Simulation summary

formula  symmetry  functional  distance to the next valence band [eV]
Bi2MgPdO6  P21/c  r²SCAN  0.00
CdSiSb2  I-42d  r²SCAN+rVV10  0.15
Mg3SeO6  R-3  r²SCAN  0.12
LaTiNbO6  P-31c  r²SCAN  0.01
TlZrPS5  P-1  r²SCAN+rVV10  0.10
ErAsTe  Pnma  r²SCAN  0.00
YCuSnSe3  P21/m  r²SCAN  0.10
K3Tm2YSe6  C2/m  r²SCAN+rVV10  0.00
boron monosulfide (BS)  R3m  r²SCAN+rVV10  1.35
RbSiS3  P-1  r²SCAN+rVV10  0.43
RaInIO6  P312  r²SCAN  0.00
LaHfF7  P21  r²SCAN  0.00
KCuO  I4/mmm  r²SCAN  0.19
UTiNb2O10  Fddd  r²SCAN  0.00
lutetium(III) iodide (LuI3)  R-3  r²SCAN+rVV10  0.00
C16H20AuN4NaO4S6  P-1  r²SCAN+rVV10  0.35
NdPS4  I41/acd  r²SCAN  0.00
C12H12N4O8P2Zn2  P21/c  r²SCAN+rVV10  0.00
CsNdMgTe3  Cmcm  r²SCAN+rVV10  0.00
K4SnSb2F14  P-1  r²SCAN  0.28
La2HfN2S2  I4/mmm  r²SCAN  0.00
RbBiBeS3  P21/m  r²SCAN+rVV10  0.09
C18H13BrN2O2  Pc  r²SCAN+rVV10  0.00
Na2TlSbCl6  R3  r²SCAN+rVV10  0.79